compound	symmetry	theory	result
Sc6Si2SeS3	C2/m, monoclinic	r2SCAN	3d orbital population per Sc atom (occupied states) 1.9; centre of gravity of the occupied Sc 3d states with respect to the Fermi energy -3.04 eV; 3p orbital population per Si atom (occupied states) 3.3; centre of gravity of the occupied Si 3p states with respect to the Fermi energy -2.07 eV; 4p orbital population per Se atom (occupied states) 4.7; centre of gravity of the occupied Se 4p states with respect to the Fermi energy -4.80 eV
C10H7BF2N2O2	P-1, triclinic	r2SCAN+rVV10	2p orbital population per O atom (occupied states) 4.3; normalized first moment of the occupied O 2p projected density of states about the VBM -5.27 eV; 2p orbital population per N atom (occupied states) 3.5; normalized first moment of the occupied N 2p projected density of states about the VBM -4.75 eV; 2p orbital population per F atom (occupied states) 5.5; normalized first moment of the occupied F 2p projected density of states about the VBM -4.90 eV
RbPdNp2S4 (rubidium palladium neptunium sulfide)	Cmcm, orthorhombic	r2SCAN	degree of spin polarization of the current 73 %
Pt8Ge2B	C2/m, monoclinic	r2SCAN	2p orbital population per B atom (occupied states) 2.5; centre of gravity of the occupied B 2p states with respect to the Fermi energy -5.42 eV
Ba-Rh-Sn compound Ba3Rh2Sn3	Cmcm, orthorhombic	r2SCAN	plasma frequency ωp 2.68 eV; rms band velocity at the Fermi level 3.51 ×10⁵ m/s; interconnect figure of merit ρλ 25.3 ×10⁻¹⁶ Ω m²; minimum plasma frequency 1.73 eV; ħω_p (max) 3.64 eV; figure of merit ρλ along the optimal transport axis 14.2 ×10⁻¹⁶ Ω m²
Hf-Ta-In compound Hf6TaIn5	Cmmm, orthorhombic	r2SCAN	Fermi-level density of states g(EF) in the presence of SOC 0.60 per eV per atom
RbCuGa2Cl8 (rubidium copper gallium chloride)	P-3, trigonal	HSE06	calculated energy band gap 3.63 eV
In2AlCrTe6	C2/c	r2SCAN+rVV10	me* at 2° from the ab-plane normal 1.1 m0; effective mass of electrons at an angle of 2° to the crystallographic a axis 1.5 m0; me* along b 2.9 m0